{"formula": "Co5Ni", "sg": "Cmmm", "case": "-0.8% [100] uniaxial strain", "xc": "LDA", "net magnetic moment [μB/atom]": 1.4}